Calculated properties

DFT (PBEsol) run on Ca-deficient perovskite CaTiO₃ with 1 Ca-site vacancy and 2 Ca-site Bi per 8 f.u., cell relaxed to zero stress, most favorable configuration found, in space group Pm, pseudocubic coordinate system with a ≤ b ≤ c (remark: not checked against measurements; the perovskite cell's tilts and polarity may come from its cation order) finished: average cation–anion–cation bond angle between linked octahedra = 154.1 deg, maximum deviation of the cell angles from 90° = 1.1 deg